Calculated properties

| Compound | Case | Theory | Remark | Outward kinetic energy left to the O once it has escaped (estimated after a recoil of 12.07 eV) [eV] | Outward kinetic energy left to the O once it has escaped (estimated after a recoil of 12.61 eV) [eV] | Outward kinetic energy left to the O once it has escaped (estimated after a recoil of 13.67 eV) [eV] |
|---|---|---|---|---|---|---|
| α-cristobalite SiO2(101) with 4.9 single silanols per nm² | recoil ejection of O from the surface, 1.63 nm² slab at 0 K, O launched along the outward normal from 1.50 Å below the top atom, 2 bonds to substrate Si | r²SCAN molecular dynamics | not checked against measurements | 0.19 | 1.24 | 2.81 |